B20 PtAl (space group P2$_1$3) was studied in DFT-PBE (remark: doubtful), where its N(E) within ~0.2 eV of E$_F$ equals 0.172 states/eV per atom.
Fe$_2$MnNi (space group P2/m) (lattice fixed to that of Fe$_2$PtNi) was studied in DFT-PBE, where its N(E) within ~0.2 eV of E$_F$ equals 1.149 states/eV per atom, its mean Fermi velocity ⟨v$_F$⟩ equals 2.125 10⁵ m/s, its spin polarisation near the Fermi level equals -50.43 % and its max. atomic spin moment m$_s$ equals 3.190 μB.
Co$_3$Mn$_2$S$_2$ (space group R-3m) ((0001) plane strained biaxially by -4.5%) was studied in DFT-PBEsol, where its N(E) within ~0.2 eV of E$_F$ equals 0.773 states/eV per atom, its spin polarisation near the Fermi level equals 68.40 %, its max. atomic spin moment m$_s$ equals 3.398 μB, its E(ε) − E(0) equals 45.31 meV per atom and its avg. in-plane stress (+ = tension) equals -13.95 GPa.
Sn$_2$PbSi (space group P3m1) (lattice fixed to that of Sn$_2$GeSi) was studied in DFT (LDA), where its N(E) within ~0.2 eV of E$_F$ equals 0.170 states/eV per atom.
Within r2SCAN+rVV10, ReMoS$_2$Se$_2$ (space group P3m1) is found to have a N(E) within ~0.2 eV of E$_F$ of 0.473 states/eV per atom.
Within DFT (LDA), rock-salt ZrN (space group Fm-3m) is found to have a N(E) within ~0.2 eV of E$_F$ of 0.319 states/eV per atom and a mean Fermi velocity ⟨v$_F$⟩ of 10.52 10⁵ m/s.
CuPtInPb (space group F-43m) was studied in DFT-PBE, where its N(E) within ~0.2 eV of E$_F$ equals 0.535 states/eV per atom and its mean Fermi velocity ⟨v$_F$⟩ equals 7.662 10⁵ m/s.
Within DFT (r2SCAN), Ag$_3$Cu$_3$Sn$_2$ (space group P-6m2) (-1.2% strain applied along the [1-100] axis) is found to have a N(E) within ~0.2 eV of E$_F$ of 0.254 states/eV per atom, an E(ε) − E(0) of 0.735 meV per atom and a uniaxial stress σ (positive in tension) of -1.062 GPa.
ZrNiSi$_2$ (space group Pmn2$_1$) ((001) plane strained biaxially by -1.6%) was studied in DFT (LDA), where its N(E) within ~0.2 eV of E$_F$ equals 0.297 states/eV per atom, its E(ε) − E(0) equals 6.939 meV per atom and its avg. in-plane stress (+ = tension) equals -4.987 GPa.
Within DFT (r2SCAN), a sheet of niobium diselenide is found to have a N(E) within ~0.2 eV of E$_F$ of 0.932 states/eV per atom and an average in-plane Young's modulus of the sheet of 84.36 N/m.
CSi$_7$ (space group Amm2) was studied in DFT-PBE, where its N(E) within ~0.2 eV of E$_F$ equals 0.092 states/eV per atom.
fluorite-type cobalt disilicide (space group Fm-3m) ((001) plane strained biaxially by -1%) was studied in DFT-PBEsol, where its N(E) within ~0.2 eV of E$_F$ equals 0.338 states/eV per atom, its mean Fermi velocity ⟨v$_F$⟩ equals 7.538 10⁵ m/s, its E(ε) − E(0) equals 1.970 meV per atom and its avg. in-plane stress (+ = tension) equals -2.343 GPa.
yttrium monotelluride (space group P-6m2) was studied in DFT-PBE, where its N(E) within ~0.2 eV of E$_F$ equals 1.352 states/eV per atom and its mean Fermi velocity ⟨v$_F$⟩ equals 2.675 10⁵ m/s.
Within DFT (LDA), WMoN$_2$ (space group Pmm2) (remark: doubtful: the average over energy may be far from the value at the Fermi level itself, and can even change the other way) is found to have a N(E) within ~0.2 eV of E$_F$ of 0.522 states/eV per atom.
Within DFT-PBEsol, a sheet of MoReSe$_4$ (biaxial strain ε$_∥$ = +2%) is found to have a N(E) within ~0.2 eV of E$_F$ of 0.500 states/eV per atom, an E(ε) − E(0) of 7.823 meV per atom and an average in-plane stress σ$_{2D}$ (+ tensile, − compressive) of 2.039 N/m.
Within DFT-PBE, monoclinic tungsten diphosphide (uniaxially strained by +1.6% along [010], zero transverse strain) is found to have a N(E) within ~0.2 eV of E$_F$ of 0.293 states/eV per atom.
MgHg$_2$ZnO$_4$ (space group Pmmm) (at 8 GPa) was studied in BLYP, where its N(E) within ~0.2 eV of E$_F$ equals 0.129 states/eV per atom.
Within DFT (LDA), NiAs-type PtSb is found to have a N(E) within ~0.2 eV of E$_F$ of 0.482 states/eV per atom and a mean Fermi velocity ⟨v$_F$⟩ of 7.482 10⁵ m/s.
Within DFT-PBE, VW$_3$CN$_3$ (space group Cm) (lattice fixed to that of TaW$_3$CN$_3$) is found to have a N(E) within ~0.2 eV of E$_F$ of 0.718 states/eV per atom.
Within DFT (r2SCAN), CrB (space group Cmcm) is found to have a N(E) within ~0.2 eV of E$_F$ of 0.604 states/eV per atom and a mean Fermi velocity ⟨v$_F$⟩ of 3.608 10⁵ m/s.
Ni$_3$Cu$_3$Sn$_2$ (space group Pmm2) ((100) plane strained biaxially by +1%) was studied in DFT (r2SCAN), where its N(E) within ~0.2 eV of E$_F$ equals 0.496 states/eV per atom, its E(ε) − E(0) equals 1.770 meV per atom and its avg. in-plane stress (+ = tension) equals 2.257 GPa.
Within LAK, GeTiCSn (space group P3m1) is found to have a N(E) within ~0.2 eV of E$_F$ of 0.640 states/eV per atom.
In$_3$AuP$_4$ (space group Pmmm) (lattice fixed to that of In$_3$GaP$_4$) was studied in PBE+D3(BJ), where its N(E) within ~0.2 eV of E$_F$ equals 0.376 states/eV per atom.
stannite-type CFTSe (-1% strain applied along the [110] axis) was studied in DFT-PBEsol, where its N(E) within ~0.2 eV of E$_F$ equals 0.456 states/eV per atom, its spin polarisation near the Fermi level equals -44.98 %, its max. atomic spin moment m$_s$ equals 2.975 μB, its E(ε) − E(0) equals 0.456 meV per atom and its uniaxial stress σ (positive in tension) equals -0.604 GPa.